Computed values

Ag5PdAl [P1] was studied in SevenNet-0 (machine-learned potential), where its heat of formation equals -0.14 eV/atom.
A two-dimensional structure of WReS3Se [Cm] (2 layers) was studied in r2SCAN+D3(BJ) (remark: doubtful), where its work function Φ equals 4.11 eV.
Ti4Ru2NiPtBi4 [I-4] was studied in HSE, where its mass density equals 10.44 g/cm^3, its mean nearest-neighbour (NN) spacing equals 2.609 Å, its unit cell dimension a equals 6.182 Å, its c-axis lattice parameter equals 12.35 Å, its mean Ni–neighbor distance (8 nearest neighbors) equals 2.658 Å and its mean Pt–neighbor distance (8 nearest neighbors) equals 2.718 Å.
Within GGA-PBEsol, a thin film exposing the (001) face of cesium silver chloride CsAgCl2 (about 11 Å thick, with Au for the outermost Ag) is found to have a computed energy band gap of 1.53 eV.
A neutral La vacancy in BaLaAl2O6 [Fm-3m] (40-atom cell, from the pure elements) was studied in GGA-PBEsol, where its defect formation energy equals 12.32 eV.
Ba6Ni2SiO7 [P1] (close pair) was studied in GGA-PBEsol, where its computed max. energy gap near EF equals 0.288 eV and its computed ε(lowest unoccupied) − ε(highest occupied) equals 0.288 eV.
Within r2SCAN+D3(BJ), a neutral Al-on-Ag antisite defect (next to 6 Ag, 1 Al and 7 Mg) in intermetallic Mg3Ag4Al [R-3m] (32-atom cell, from the pure elements) (remark: doubtful: it includes the strain energy of another functional's geometry) is found to have a defect formation energy of 0.72 eV.
Within r2SCAN+D3(BJ), the molybdenum vanadium selenide MoVSe4 [Pmma] is found to have a density of states within about 0.4 eV of the Fermi energy of 0.558 states/eV per atom, a modulus of rigidity (Hill average) of 29.99 GPa, an isotropic Young's modulus in the Voigt–Reuss–Hill (VRH) scheme of 74.59 GPa and a ν_VRH of 0.243.